| crystal | space group | case | functional | remark | result |
|---|---|---|---|---|---|
| NdCuAl3 | I4mm | - | BEEF-vdW | - | DOS near E<sub>F</sub> (about ±0.2 eV) 1.120 states/eV per atom; spin polarisation in the vicinity of the Fermi level 68.34 %; max. atomic spin moment m<sub>s</sub> 3.090 μ_B |
| Zr6PdIn | Pm-3 | neutral Zr-on-In antisite, 32-atom cell, from the pure elements | r2SCAN | - | energy of formation 1.6 eV |
| Ti<sub>2</sub>Nb<sub>3</sub>N<sub>5</sub> | C2/m | (001) facet, 19.4 Å slab | PBEsol | - | specific surface energy 2.0 J/m² |
| FeCo<sub>3</sub>Pd<sub>2</sub> | P3m1 | (11-20) facet, 7.8 Å slab | vdW-DF2 | - | magnetic moment per atom 1.4 μB/atom |
| BeCdSe2 | Pna21 | (010) surface, 11.9 Å film | TASK | - | theoretical direct band gap 3.633 eV |
| Mn<sub>2</sub>Zr<sub>2</sub>CGe<sub>2</sub> | I4/mmm | (100) facet, 3.8 Å slab | HSE03 | - | magnetic moment per atom 1.2 μB/atom |
| Ba<sub>2</sub>Pd<sub>4</sub>GaSb<sub>3</sub> | P-4m2 | Ga<sub>Pd</sub>[0] center (site 2 of 3), 30-atom supercell, elemental reference states | r2SCAN+SOC | doubtful: it includes the strain energy of another functional's geometry | energy of formation 0.5 eV |
| monoclinic GaTe | C2/m | Ni<sub>Ga</sub> center (site 1 of 3), site fraction 1/18 | HSE06+D3(BJ) | doubtful | total magnetic moment per cell 1 μ_B |
| W<sub>4</sub>SeS<sub>2</sub>Te<sub>5</sub> | Cm | - | r2SCAN+rVV10 | - | formation energy per atom -0.3 eV per atom |
| HfTaVC2 | R3m | (11-20) surface, 6.2 Å film | HSE03 | - | workfunction 3.3 eV |
| HfZrAl | P6<sub>3</sub>/mmc | - | rev-vdW-DF2 | - | Debye temperature from elastic wave velocities 321.2 K |
| In<sub>5</sub>NP<sub>2</sub>Sb<sub>2</sub> | R3m | (11-20) facet, 6.3 Å slab | r2SCAN+SOC | doubtful: the cells may differ in a second way, such as a distortion that only some of them made, so their differences needn't come from the stated change | EA 4.3 eV |
| LaAl4 | Immm | - | HSE06 | - | DOS near E<sub>F</sub> (about ±0.4 eV) 0.409 states/eV per atom |
| V2MoRu3 | P4/mmm | neutral Mo vacancy, 24-atom cell, from the pure elements | r2SCAN | - | energy of formation 2.1 eV |
| Mg<sub>5</sub>Pd | P4/mmm | Mg<sub>Pd</sub>[0] center, 24 atoms/cell | r2SCAN | - | DOS near E<sub>F</sub> (about ±0.4 eV) 0.360 states/eV per atom |
| Ca<sub>3</sub>Cu<sub>8</sub>Ga<sub>3</sub> | P-1 | V<sub>Cu</sub>[0] center (next to 3 Ca, 3 Cu and 4 Ga), 28 atoms/cell | r2SCAN | - | average nearest-neighbor outward relaxation at the defect site -0.014 Å; largest host-atom relaxation distance 0.210 Å |